Computed values

YInGaAlN4 (Pm) by DFT (LDA) -> formation energy per atom -1.06 eV atom⁻¹
YRuIrGa2 (I-4m2) by DFT-r2SCAN -> formation energy per atom -0.65 eV atom⁻¹
TaIrSi2 (Pmc21) by DFT (LDA) -> formation energy per atom -0.32 eV atom⁻¹
PdTeIBr (P21/m) by rVV10 -> formation energy per atom -0.52 eV atom⁻¹
LuAgOSe (P4/nmm) by MACE-MPA-0 (machine-learned potential) -> formation energy per atom -1.97 eV atom⁻¹
PbSn5Se6 (C2/m) by DFT (LDA) (remark: doubtful: it includes the strain energy of another functional's geometry) -> formation energy per atom -0.43 eV atom⁻¹
RuRh3 (Pm-3m) by RPA@r²SCAN -> formation energy per atom 0.03 eV atom⁻¹
ordered Sc3Bi2Se0.5S0.5 (C2/m) by DFT-PBEsol -> formation energy per atom -1.05 eV atom⁻¹